Simulation summary

- Pd2Co6B (P4/mmm): r²SCAN magnetic moment 1.3 μB per atom